We ran PET-OMat-S+D3(BJ) (machine-learned potential) on Ti2LaKO6 (#123) ((001) plane strained biaxially by -2.4%) and found that its energy relative to the unstrained cell is 15.04 meV/atom and its mean in-plane stress, positive in tension is -8.667 GPa.

We ran PET-MAD-S 1.6 (machine-learned potential) on ordered W0.25Mo0.75 (#10) ((001) plane strained biaxially by -3%) and found that its energy relative to the unstrained cell is 32.16 meV/atom and its mean in-plane stress, positive in tension is -10.90 GPa.

When Ag3As (#25) ((001) plane strained biaxially by +2%) is calculated with PET-MAD-S 1.6 (machine-learned potential), the energy relative to the unstrained cell is 4.560 meV/atom and the mean in-plane stress, positive in tension is 1.819 GPa.

We ran PET-OMAD-S (machine-learned potential) on YScAl2N4 (Pmm2) (-4.5% uniaxial strain along [100], other dimensions held) and found that its energy relative to the unstrained cell is 33.49 meV/atom and its uniaxial stress, positive in tension is -23.38 GPa.

We ran optB88-vdW on rhombohedral WS2 (uniaxially strained by +0.8% along [11-20]) and found that its energy relative to the unstrained cell is 0.796 meV/atom and its uniaxial stress, positive in tension is 1.715 GPa.

We ran PET-MAD-S 1.6+D3(BJ) (machine-learned potential) on Ba3BPO3 (#194) ((0001) plane strained biaxially by -1%) and found that its energy relative to the unstrained cell is 1.837 meV/atom and its mean in-plane stress, positive in tension is -1.379 GPa.

When AlScLa2O6 (#87) ((001) plane strained biaxially by +2%) is calculated with DFT (PBE), the energy relative to the unstrained cell is 8.366 meV/atom and the mean in-plane stress, positive in tension is 5.248 GPa.

We ran DFT (PBEsol) on Mg2YbSb2 (#164) ((0001) plane strained biaxially by -0.75%) (remark: 4f levels left out) and found that its energy relative to the unstrained cell is 0.999 meV/atom and its mean in-plane stress, positive in tension is -0.781 GPa.